## Au₂Ag₂Mg₆Ba (Amm2)
vdW-DF3-opt1 results
remark: doubtful: it includes the strain energy of another functional's geometry
ΔE_f: -0.4 eV/atom

## Zn₆CuRuCaSr (Cm)
r2SCAN results
ΔE_f: -0.2 eV/atom

## PdLa₃ (Pnma)
rev-vdW-DF2 results
remark: doubtful: it includes the strain energy of another functional's geometry
ΔE_f: -0.4 eV/atom

## TlBeBr₃ (C2/m)
PBEsol results
ΔE_f: -1.1 eV/atom

## Pd₄Sc₂LaMg (R3̄m)
PBEsol results
ΔE_f: -0.8 eV/atom

## ordered K₁.₂₅Li₀.₇₅O (P4̄3m)
r2SCAN results
ΔE_f: -1.1 eV/atom

## Sc₂S₃ (C2/c)
N12 results
remark: doubtful: it includes the strain energy of another functional's geometry
ΔE_f: -1.7 eV/atom
measured: Sc2S3 (Fddd): formation enthalpy = -1171.5 kJ/mol (298 K)

## BaGaSnSb3 (P21/m)
PBEsol results
ΔE_f: -0.3 eV/atom

## Cu₃Ni₂Co₂ (R3̄m)
SevenNet-0 (machine-learned potential) results
ΔE_f: 0.1 eV/atom

## ordered Hf₀.₅ZrTi₀.₅N (Amm2)
MACE-MPA-0 (machine-learned potential) results
ΔE_f: -1.2 eV/atom

## ordered Ta₀.₁₂₅Nb₀.₈₇₅P (Cmm2)
r²SCAN+SOC results
ΔE_f: -1.1 eV/atom

## Ag₂Pd₅Zr (I4/mmm)
r2SCAN results
ΔE_f: -0.5 eV/atom

## K₂RbFrBr₄ (P2/m)
LAK results
remark: doubtful: it includes the strain energy of another functional's geometry
ΔE_f: -2.1 eV/atom

## Zn₅Zr₂Sc (I4/mmm)
PET-MAD-S 1.6 (machine-learned potential) results
ΔE_f: -0.3 eV/atom

## SnZrHf (P6̄2m)
LDA results
remark: doubtful: it includes the strain energy of another functional's geometry
ΔE_f: -0.5 eV/atom

## AlIn₅P₄Sb₂ (Pm)
PBEsol results
ΔE_f: -0.1 eV/atom

## Al₂Te₃ (R3̄)
PBEsol results
ΔE_f: -0.3 eV/atom
measured: Al2Te3 (phase not stated): formation enthalpy = -78 kcal/mol (298 K, combustion microbomb calorimetry)

## Fe₇Mn (Cmmm)
PBEsol results
ΔE_f: 0.0 eV/atom

## Ti2Co3Si (P63/mmc)
SOGGA results
remark: doubtful: it includes the strain energy of another functional's geometry
ΔE_f: -0.7 eV/atom

## Ni₆ScSi₆ (P6/mmm)
PBEsol results
ΔE_f: -0.7 eV/atom

## PtSn₃S₈ (P2/m), two-dimensional crystal, layer number N = 1
SevenNet-l3i5+D3(BJ) (machine-learned potential) results
ΔE_f: -0.4 eV/atom

## RbLiSnCl6 (P312)
HSE06 results
ΔE_f: -1.5 eV/atom

## ordered Sr₀.₅Ca₀.₅BiO₃ (R3)
LDA results
remark: doubtful: it includes the strain energy of another functional's geometry
ΔE_f: -2.1 eV/atom

## Al₂VTi (P4/mmm)
r2SCAN results
ΔE_f: -0.4 eV/atom